First-principles data

Q: What does ωB97M-V/SMD//B3LYP-D4 give for the first transition state for W-O bond cleavage by F⁻ in the WO3 cluster model WO2(OH)-OWO2OH in water (1 further explicit water, etchant at 1 mol/L, a path on which the metal first binds the new group; at this point: W-F forms and H transfer)?
A: The WBI of the W–O bond to the leaving group is 0.99, the IAO atomic charge at the W centre is 2.12 e, the IAO partial charge of the leaving oxygen atom is -0.82 e and the forming-bond W–F Wiberg index is 0.03.